First-principles data

Crystal; Symmetry; Functional; Computed largest spacing between adjacent energy levels near the Fermi level [eV]; Computed HOMO-LUMO gap [eV]
ordered Sn0.25Si0.75O2; No. 65; HSE06; 5.455; 5.455